Simulation summary

Task: estimate the SOGGA result for a neutral silver vacancy defect (Vac_{Ag}) in TiAgF6 (P-1) (32 atoms/cell).
Answer: total magnetization of the cell 1 μB and maximum spin magnetic moment on a single atom 0.270 μB

Q: What does AM05 give for Sb substituting for S (site 3 of 3) in Pb6S5Se (Pmmm) (1 in 10) (remark: doubtful)?
A: The total magnetization of the cell is 0.007 μB and the maximum spin magnetic moment on a single atom is 0.000 μB.

Task: estimate the AM05 result for a strontium-for-potassium substitution (Sr_{K}) (site 1 of 2) in K2ScTlCl6 (R3) (1/8 substitution).
Answer: total magnetization of the cell 1 μB and maximum spin magnetic moment on a single atom 0.240 μB

Task: estimate the r2SCAN+D3(BJ)-ATM result for an antimony-for-zinc substitution (Sb_{Zn}) in monoclinic ZnWO4 (1/4 substitution).
Answer: total magnetization of the cell 1 μB and maximum spin magnetic moment on a single atom 0.172 μB

Q: What does r2SCAN+rVV10 give for the neutral nitrogen self-interstitial (N_{i}) in ordered Ge0.5Si2.5N4 (I-4) (28 atoms/cell)?
A: The total magnetization of the cell is 1 μB and the maximum spin magnetic moment on a single atom is 0.383 μB.

Q: What does DFT (r2SCAN) give for a silver-for-zinc substitution (Ag_{Zn}) in Sc4Co3Zn (P4/mmm) (1/4 substitution) (remark: doubtful)?
A: The total magnetization of the cell is 3.514 μB.

Q: What does WC give for a neutral Ge vacancy in Sr3Ga3Ge2TaO14 (P321) (46-atom cell)?
A: The total magnetization of the cell is 2 μB and the maximum spin magnetic moment on a single atom is 1.003 μB.

Q: What does DFT-PBEsol give for a neutral fluorine vacancy defect (Va_{F}) (site 1 of 2) in LiVF6 (C2/m) (32 atoms/cell)?
A: The total magnetization of the cell is 1 μB and the maximum spin magnetic moment on a single atom is 0.440 μB.